Calculated properties

[r²SCAN+rVV10 with HSE06 band edges] Na₂Se (111)/ScCl₃ (0001) heterojunction: valence offset (film less substrate) = 4.04 eV, conduction offset (film less substrate) = 1.83 eV
[r2SCAN meta-GGA] RuZn₃/β-Ga₂O₃ (100) stack: interface energy = 1.21 J/m²